First-principles data

[DFT-PBEsol] Ag₂Hg₄B₂Se₃S₅ in P1: aggregate compressional wave velocity V_P = 3.690 km/s, polycrystalline transverse sound velocity = 1.747 km/s, Debye temperature from elastic constants = 210.9 K
[DFT-HSE06] Y₂Ni₄Ge₂SbAs in Amm2: aggregate compressional wave velocity V_P = 4.963 km/s, polycrystalline transverse sound velocity = 2.505 km/s, Debye temperature from elastic constants = 327.3 K
[DFT-PBEsol] HfMo₂TiN₂ in Pm: aggregate compressional wave velocity V_P = 6.819 km/s, polycrystalline transverse sound velocity = 3.870 km/s, Debye temperature from elastic constants = 552.2 K
[PET-MAD-S 1.6 (machine-learned potential)] FrAsN2 in Fd-3m: aggregate compressional wave velocity V_P = 5.004 km/s, polycrystalline transverse sound velocity = 2.812 km/s, Debye temperature from elastic constants = 359.2 K
[DFT-PBEsol] MgIrZn in Imma: aggregate compressional wave velocity V_P = 4.787 km/s, polycrystalline transverse sound velocity = 2.567 km/s, Debye temperature from elastic constants = 342.1 K
[PET-MAD-S 1.6 (machine-learned potential)] In₂Al₄As₃PSb₂ in C2: aggregate compressional wave velocity V_P = 4.774 km/s, polycrystalline transverse sound velocity = 2.636 km/s, Debye temperature from elastic constants = 294.4 K
[DFT-PBEsol] PbZn₃TeSe₂S in Pm: aggregate compressional wave velocity V_P = 3.322 km/s, polycrystalline transverse sound velocity = 1.605 km/s, Debye temperature from elastic constants = 182.9 K
[DFT-PBEsol] In₂GaAlSb₂As₂ in P1: aggregate compressional wave velocity V_P = 4.186 km/s, polycrystalline transverse sound velocity = 2.327 km/s, Debye temperature from elastic constants = 253.3 K
[optB88-vdW] Al₃GaSb₃P in R3m: aggregate compressional wave velocity V_P = 4.881 km/s, polycrystalline transverse sound velocity = 2.836 km/s, Debye temperature from elastic constants = 309.9 K
[DFT-r2SCAN] LiNi₂AsP in Cmcm: aggregate compressional wave velocity V_P = 5.203 km/s, polycrystalline transverse sound velocity = 2.391 km/s, Debye temperature from elastic constants = 333.5 K
[EAM (force field)] TiCo₄Au in F4̄3m: aggregate compressional wave velocity V_P = 4.998 km/s, polycrystalline transverse sound velocity = 2.474 km/s, Debye temperature from elastic constants = 350.0 K
[DFT-PBEsol] Y₆InAgZn₄ in I4/mmm: aggregate compressional wave velocity V_P = 4.226 km/s, polycrystalline transverse sound velocity = 2.291 km/s, Debye temperature from elastic constants = 268.8 K
[DFT-PBEsol] Hf3TaPd2Sb6 in Fmm2: aggregate compressional wave velocity V_P = 4.033 km/s, polycrystalline transverse sound velocity = 1.968 km/s, Debye temperature from elastic constants = 238.3 K
[PET-OMat-S (machine-learned potential)] Ga₄As₂PSb in I4̄: aggregate compressional wave velocity V_P = 4.698 km/s, polycrystalline transverse sound velocity = 2.785 km/s, Debye temperature from elastic constants = 316.3 K
[PET-OMat-S (machine-learned potential)] CaYCuAl in F4̄3m: aggregate compressional wave velocity V_P = 4.721 km/s, polycrystalline transverse sound velocity = 2.570 km/s, Debye temperature from elastic constants = 299.0 K
[DFT-PBEsol] Mg₂NiPd₃Al₂ in I4mm: aggregate compressional wave velocity V_P = 5.098 km/s, polycrystalline transverse sound velocity = 2.468 km/s, Debye temperature from elastic constants = 339.7 K
[DFT-PBEsol] NaLi₂Lu₃S₆ in C2/m: aggregate compressional wave velocity V_P = 4.324 km/s, polycrystalline transverse sound velocity = 2.568 km/s, Debye temperature from elastic constants = 314.0 K
[DFT-PBEsol] VTaNbC₃ in Imm2: aggregate compressional wave velocity V_P = 7.927 km/s, polycrystalline transverse sound velocity = 4.702 km/s, Debye temperature from elastic constants = 712.0 K
[MACE-MPA-0 (machine-learned potential)] In₆As₅N in P31m: aggregate compressional wave velocity V_P = 4.016 km/s, polycrystalline transverse sound velocity = 2.059 km/s, Debye temperature from elastic constants = 229.8 K
[PET-OMat-S (machine-learned potential)] CaLaCoGa in F-43m (remark: not the ground state): aggregate compressional wave velocity V_P = 3.666 km/s, polycrystalline transverse sound velocity = 1.988 km/s, Debye temperature from elastic constants = 229.4 K
[DFT-HSE06] Ti₄SiC₃ in Pm3̄m: aggregate compressional wave velocity V_P = 9.271 km/s, polycrystalline transverse sound velocity = 5.479 km/s, Debye temperature from elastic constants = 801.0 K
[DFT-PBEsol] SrCaCu4Si4 in Cmmm: aggregate compressional wave velocity V_P = 6.000 km/s, polycrystalline transverse sound velocity = 3.499 km/s, Debye temperature from elastic constants = 455.3 K
[DFT-PBEsol] Y2Ir2Cd in Immm: aggregate compressional wave velocity V_P = 3.851 km/s, polycrystalline transverse sound velocity = 1.682 km/s, Debye temperature from elastic constants = 205.8 K
[DFT-PBEsol] Ba₃SrZnCd in Amm2: aggregate compressional wave velocity V_P = 2.623 km/s, polycrystalline transverse sound velocity = 1.564 km/s, Debye temperature from elastic constants = 149.9 K